DFT results

| compound | space group | system | method | superconducting temperature by isotropic Eliashberg theory in r2SCAN, with any correction for spin-orbit coupling [K] |
|---|---|---|---|---|
| orthorhombic La3RhSe2 | Immm | spin-orbit: if heavy | isotropic Eliashberg theory in r²SCAN | 0.9 |